Computed values

Q: What does DFT (r2SCAN) give for NaRaSc(BO3)2 [R-3]?
A: The dNN(B–O) is 1.37 angstrom, the dNN(Sc–O) is 2.09 angstrom, the dNN(Na–O) is 2.39 angstrom and the dNN(Ra–O) is 2.84 angstrom.

Task: estimate the DFT (r2SCAN) result for CaYZnIn [F-43m].
Answer: dNN(Ca–In) 3.21 angstrom, dNN(Ca–Zn) 3.21 angstrom and dNN(Y–Zn) 3.21 angstrom

Q: What does r²SCAN+U+rVV10 give for Rb2MnInBr6 [Fm-3m]?
A: The dNN(Mn–Br) is 2.65 angstrom, the dNN(In–Br) is 2.82 angstrom and the dNN(Rb–Br) is 3.87 angstrom.

Q: What does DFT (r2SCAN) give for SrEu2(AsO4)2 [R-3m]?
A: The dNN(As–O) is 1.68 angstrom, the dNN(Eu–O) is 2.40 angstrom and the dNN(Sr–O) is 2.60 angstrom.